At the r2SCAN+D3(BJ)+SOC level, a (0001)-oriented surface of tantalum metal in P6₃/mmc, no. 194 (13.7 Å slab) shows a surface energy of 4.13 J/m2. Experiment gives Ta (bcc, Im-3m) a mean surface energy of 2.8 J/m².